DFT results

Si₂Cl₆ adspecies on the Si termination of NiSi₂(111) | rev-vdW-DF2 (remark: this method missed its lab check on binding energies) | harmonic free energy of adsorption at 10 Pa (200 °C) 0.82 eV | harmonic free energy of adsorption at 10 Pa (300 °C) 1.08 eV | harmonic free energy of adsorption at 10 Pa (400 °C) 1.33 eV
Ru (0001), bare, reaction BuCCH → C6H9* + H* (by C-H scission; BuCCH = 1-hexyne), 1.01 nm² supercell, gas pressure 10 Pa | transition-state theory on optB88-vdW//r2SCAN+rVV10 (remark: r2SCAN+rVV10 missed its lab check on sticking probabilities) | Arrhenius activation energy of the reaction from the adsorbed state (250 °C) 0.59 eV | log10 of the rate constant of the reaction from the adsorbed state in s⁻¹ (250 °C) 7.6 | log10 of the reverse rate constant in s⁻¹ (250 °C) 6.5 | log10 of the reaction probability per collision (250 °C) 0.0
monoclinic zirconia, Al_Zr center, direction-averaged, defect charge -1, carrier-phonon scattering not included | PBEsol (partly with r2SCAN force constants) + T-matrix and Boltzmann transport (remark: the same calculation in r2SCAN missed its lab check on dopants that give free carriers; the defect's scattering is probably a little low; the host's anharmonic force constants fit less well than usual) | lattice thermal conductivity at 300 K (1e17 defects/cm³) 10.7 W/(m K) | lattice thermal conductivity at 300 K (1e18 defects/cm³) 10.7 W/(m K) | lattice thermal conductivity at 300 K (1e19 defects/cm³) 10.6 W/(m K) | lattice thermal conductivity at 300 K (1e20 defects/cm³) 9.49 W/(m K) | lattice thermal conductivity at 300 K (1e21 defects/cm³) 5.88 W/(m K)
gaseous trimethoxoaluminium (Al(OMe)3), Al atom (bonded to 3 O), free molecule | r2SCAN ΔSCF on r2SCAN+rVV10 geometries (remark: its lab check passed, but lacked some of these elements) | core-level Al 2p3/2 binding-energy shift (relative to Al bonded to 3 Cl in gaseous AlCl3) -2.39 eV | initial-state part of the Al 2p3/2 shift (relative to Al bonded to 3 Cl in gaseous AlCl3) -2.79 eV | final-state (screening) part of the Al 2p3/2 shift (relative to Al bonded to 3 Cl in gaseous AlCl3) 0.40 eV
interstitial Cl in amorphous InGaZnO4, at a site where it rests at charge -1 as a chloride ion, with Cl bonded to Zn at 2.35 Å, Ga at 2.58 Å, In at 2.93 Å, In at 2.98 Å, Fermi level at the conduction band minimum, against ½Cl2 | DD-PBE0 (remark: a learned potential made the glass; not checked against measurements; one site in one model) | formation energy (charge -1) -0.75 eV
fcc gold, Ni_Au center | PBEsol (remark: this method missed its lab check) | change in formation energy at a hydrostatic volume change of -1.5% -102 meV | change in formation energy at a hydrostatic volume change of +1.5% 94 meV | change in formation energy at -2% biaxial strain in the (111) plane -99 meV | change in formation energy at +2% biaxial strain in the (111) plane 71 meV | change in formation energy at -1% strain under uniaxial stress along [100] -4 meV | change in formation energy at +1% strain under uniaxial stress along [100] 5 meV
Mg_In with added H near the a-HfO₂/a-In₂O₃ interface, a-In₂O₃ side of interface 1, d = 3.0 Å | r2SCAN (remark: one site in one model; a metastable level in HSE06; the glass itself may hold the carrier; the same calculation in HSE06 missed its lab check) | transition level above valence band of amorphous In2O3 (+1/0) 0.17 eV
IrH(CO)₂ adsorbed on the Ir (111) facet | rev-vdW-DF2 | shortest bond from adsorbate Ir to surface Ir 2.66 Å | shortest bond from adsorbate H to surface Ir 1.69 Å | longest Ir-C bond length within the adsorbate 1.88 Å | C-O bond length within the adsorbate 1.15 Å | Ir-H bond length within the adsorbate 1.89 Å
orthorhombic Ca₂MgPd₂ in Immm, r²SCAN geometry, a < b < c setting | LAK | product ρλ of resistivity and mean free path (constant mean free path, along a) 12.4 ×10⁻¹⁶ Ω m² | product ρλ of resistivity and mean free path (constant mean free path, along b) 14.2 ×10⁻¹⁶ Ω m² | product ρλ of resistivity and mean free path (constant mean free path, along c) 16.8 ×10⁻¹⁶ Ω m² | product ρλ of resistivity and mean free path (constant mean free path, from the conductivity's mean over directions) 14.2 ×10⁻¹⁶ Ω m²
Ta on Zr's site beside an adatom of H in free-standing monolayer 1T-ZrS2 | rev-vdW-DF2 (remark: such values missed their lab check) | transition level above valence band (+2/+1) 0.56 eV | transition level below conduction band (+2/+1) 0.58 eV | transition level relative to the vacuum level (+2/+1) -6.03 eV | transition level above valence band (+1/0) 0.96 eV | transition level below conduction band (+1/0) 0.18 eV | transition level relative to the vacuum level (+1/0) -5.63 eV
pair of neutral Au and Tl atoms in vacuum, zero of energy at infinitely separated atoms, lowest electronic state obtained | scalar-relativistic Hartree-Fock (remark: not checked against measurements) | interaction energy (0.45 Å apart) 8311.9 eV | interaction energy (0.5 Å apart) 5782.5 eV | interaction energy (0.6 Å apart) 3044.9 eV | interaction energy (0.7 Å apart) 1725.0 eV | interaction energy (0.8 Å apart) 1020.1 eV | interaction energy (0.9 Å apart) 625.1 eV
anatase TiO2 with 2 Al for Ti and 1 O vacancy in 8 formula units, lowest arrangement found, (001) film at -2% biaxial strain, space group P1, the ideal anatase cell's axes a ≤ b, single domain at 0 K and fixed strain | LDA (remark: the same calculation in r2SCAN+rVV10 missed its lab check; the anatase cell is partly reconstructed; functionals give different forms of the anatase cell) | permittivity between fields of ±1 MV/cm (normal to the film) 20.3 | polarization induced by 1 MV/cm (normal to the film) 1.71 μC/cm² | energy density stored at 1 MV/cm (normal to the film) 0.85 J/cm³